According to r2SCAN+rVV10, orthorhombic PdPtSi2 (Pmc2_1, #26) (on the lattice of CoPtSi2) has a near-Fermi-level density of states (DOS, window half-width ≈ 0.2 eV) of 0.238 states/eV per atom.